Simulation summary

Compound & Symmetry & Theory & Result & experimental value \\
\hline
Hg3In2S6 & R3 & r2SCAN+rVV10 & ρ 6.01 g/cm^3; energy relative to competing phases 66 meV atom⁻¹; crystal binding energy relative to isolated atoms 2.80 eV atom⁻¹ & - \\
intermetallic Ti4Fe3Rh & P4/mmm & r2SCAN meta-GGA & ρ 7.07 g/cm^3; energy relative to competing phases 4 meV atom⁻¹; crystal binding energy relative to isolated atoms 5.16 eV atom⁻¹; electronic DOS g(EF) 0.44 per eV per atom & - \\
ilmenite-type KSbO3 & - & r2SCAN meta-GGA & ρ 4.51 g/cm^3; crystal binding energy relative to isolated atoms 4.16 eV atom⁻¹ & - \\
intermetallic Fe9Ga & R-3m & r2SCAN meta-GGA & ρ 8.03 g/cm^3; energy relative to competing phases 3 meV atom⁻¹; crystal binding energy relative to isolated atoms 4.53 eV atom⁻¹; electronic DOS g(EF) 0.65 per eV per atom & - \\
intermetallic ThFeAl4 & Pmma & r2SCAN meta-GGA & ρ 6.22 g/cm^3; energy relative to competing phases 26 meV atom⁻¹; crystal binding energy relative to isolated atoms 4.54 eV atom⁻¹; electronic DOS g(EF) 0.19 per eV per atom & - \\
magnesium gallium sulfide MgGa2S4 & I-4 & r2SCAN+rVV10 & ρ 3.17 g/cm^3; energy relative to competing phases 13 meV atom⁻¹; crystal binding energy relative to isolated atoms 3.96 eV atom⁻¹ & - \\
Li2B2Se5 & C2/c & r2SCAN meta-GGA & ρ 4.27 g/cm^3; energy relative to competing phases -8 meV atom⁻¹; crystal binding energy relative to isolated atoms 3.74 eV atom⁻¹ & - \\
thorium ruthenium germanide ThRu2Ge2 & I4/mmm & r2SCAN meta-GGA & ρ 10.56 g/cm^3; energy relative to competing phases -66 meV atom⁻¹; crystal binding energy relative to isolated atoms 6.00 eV atom⁻¹; electronic DOS g(EF) 0.45 per eV per atom & - \\
barium magnesium hydride BaMgH4 & Cmcm & r2SCAN meta-GGA & ρ 3.40 g/cm^3; energy relative to competing phases 5 meV atom⁻¹; crystal binding energy relative to isolated atoms 2.69 eV atom⁻¹ & - \\
titanium niobium oxide TiNb3O6 & R-3 & r2SCAN meta-GGA & ρ 5.37 g/cm^3; energy relative to competing phases -53 meV atom⁻¹; crystal binding energy relative to isolated atoms 6.89 eV atom⁻¹ & - \\
inverse spinel MgGa2O4 & Imma & r2SCAN+U & ρ 5.35 g/cm^3 & MgGa2O4 (spinel, Fd-3m): density 5.298 g/cm³ (X-ray density) \\
niobium cobalt arsenide NbCoAs & Pnma & r2SCAN+rVV10 & ρ 9.09 g/cm^3; energy relative to competing phases 18 meV atom⁻¹; crystal binding energy relative to isolated atoms 5.45 eV atom⁻¹; electronic DOS g(EF) 0.41 per eV per atom & - \\
zinc aluminum telluride Zn3Al2Te6 & R3 & r2SCAN+rVV10 & ρ 5.15 g/cm^3; energy relative to competing phases 19 meV atom⁻¹; crystal binding energy relative to isolated atoms 3.03 eV atom⁻¹ & - \\
CuRhTe4 & P2/m & r2SCAN0 & ρ 7.29 g/cm^3; energy relative to competing phases 15 meV atom⁻¹ & - \\
zinc-blende BeSe & F-43m & r2SCAN meta-GGA & ρ 4.25 g/cm^3; crystal binding energy relative to isolated atoms 4.10 eV atom⁻¹ & density 4.32 g/cm³ (zincblende, calculated density), cohesive energy 725 kJ/mol (heats of formation) \\
scandium indium tantalum oxide Sc3In5TaO14 & P321 & r2SCAN meta-GGA & ρ 6.15 g/cm^3; energy relative to competing phases 303 meV atom⁻¹; crystal binding energy relative to isolated atoms 5.48 eV atom⁻¹; electronic DOS g(EF) 0.04 per eV per atom & - \\
scandium nickel antimonide Sc5Ni2Sb & I4/mcm & r2SCAN meta-GGA & ρ 4.86 g/cm^3; energy relative to competing phases 15 meV atom⁻¹; crystal binding energy relative to isolated atoms 4.57 eV atom⁻¹; electronic DOS g(EF) 0.82 per eV per atom & - \\
normal spinel MgAl2O4 & - & r2SCAN+rVV10 & ρ 3.59 g/cm^3; energy relative to competing phases -33 meV atom⁻¹; crystal binding energy relative to isolated atoms 6.26 eV atom⁻¹ & density 3.582 g/cm³ (spinel), cohesive energy 6.101 eV per atom \\
Ca3BN3 & P4/mmm & r2SCAN+rVV10 & ρ 2.85 g/cm^3; energy relative to competing phases -61 meV atom⁻¹; crystal binding energy relative to isolated atoms 5.22 eV atom⁻¹ & - \\
niobium vanadium boride NbVB3 & Cmcm & r2SCAN meta-GGA & ρ 6.38 g/cm^3; energy relative to competing phases 11 meV atom⁻¹; crystal binding energy relative to isolated atoms 6.76 eV atom⁻¹; electronic DOS g(EF) 0.36 per eV per atom & - \\
ScSbS3 & Pnma & r2SCAN+rVV10 & ρ 3.80 g/cm^3; energy relative to competing phases 1 meV atom⁻¹; crystal binding energy relative to isolated atoms 4.51 eV atom⁻¹ & - \\
Li2CaSiSe4 & I-42m & r2SCAN+rVV10 & ρ 3.73 g/cm^3; energy relative to competing phases 7 meV atom⁻¹; crystal binding energy relative to isolated atoms 3.96 eV atom⁻¹ & - \\
rubidium sulfide Rb2S3 & Cmc21 & r2SCAN+rVV10 & ρ 3.01 g/cm^3; energy relative to competing phases -43 meV atom⁻¹; crystal binding energy relative to isolated atoms 3.15 eV atom⁻¹ & density 2.68 g/cm³ \\
intermetallic Zr2TcAl3 & P63/mmc & r2SCAN meta-GGA & ρ 5.75 g/cm^3; energy relative to competing phases -21 meV atom⁻¹; crystal binding energy relative to isolated atoms 5.34 eV atom⁻¹; electronic DOS g(EF) 0.53 per eV per atom & - \\
TiTa2C3 & Immm & r2SCAN meta-GGA & ρ 11.42 g/cm^3; energy relative to competing phases -3 meV atom⁻¹; crystal binding energy relative to isolated atoms 8.09 eV atom⁻¹; electronic DOS g(EF) 0.29 per eV per atom & - \\
orthorhombic SiS2 & - & rev-vdW-DF2 & ρ 2.11 g/cm^3; energy relative to competing phases 11 meV atom⁻¹ & density 2 g/cm³ \\
τ-Hf2Co21B6 & - & r2SCAN meta-GGA & ρ 9.45 g/cm^3; energy relative to competing phases 44 meV atom⁻¹; crystal binding energy relative to isolated atoms 5.36 eV atom⁻¹; electronic DOS g(EF) 0.95 per eV per atom & - \\
molybdenum iron phosphide MoFeP & Pnma & r2SCAN meta-GGA & ρ 8.48 g/cm^3; energy relative to competing phases 16 meV atom⁻¹; crystal binding energy relative to isolated atoms 5.02 eV atom⁻¹; electronic DOS g(EF) 0.37 per eV per atom & - \\
sodium cerium oxide Na6CeO5 & Cmcm & r2SCAN meta-GGA & ρ 3.48 g/cm^3; energy relative to competing phases 12 meV atom⁻¹; crystal binding energy relative to isolated atoms 4.06 eV atom⁻¹ & - \\
Cu2CoGeSe4 & I-42m & r2SCAN meta-GGA & ρ 5.59 g/cm^3; energy relative to competing phases 11 meV atom⁻¹; crystal binding energy relative to isolated atoms 3.63 eV atom⁻¹ & density 5.55 g/cm³ (tetragonal, experimental density) \\
silver beryllium tin telluride Ag2BeSnTe4 & I-4 & r2SCAN meta-GGA & ρ 5.84 g/cm^3; energy relative to competing phases -4 meV atom⁻¹; crystal binding energy relative to isolated atoms 2.98 eV atom⁻¹ & - \\
2H delafossite CuCrO2 & - & r2SCAN+U+rVV10 & ρ 5.66 g/cm^3; energy relative to competing phases -58 meV atom⁻¹ & - \\